Computed values

When C11H14N2O2 (C2/c) is calculated with r2SCAN+rVV10, the average volume per atom is 8.5 Å³/atom.
When Pb2O(OH)I (C2/m) is calculated with r2SCAN+rVV10, the energy separation between the two highest valence bands is 0.04 eV.